First-principles data

When a sheet of LiCrBr4 (space group P2/m) (1 layer) is calculated with rVV10, the magnetic moment is 0.5 μB/atom.

When Ni substituting for Cu in BaCuSn (space group P63/mmc) (1 in 8) is calculated with r2SCAN+rVV10, the substitution energy is 0.3 eV.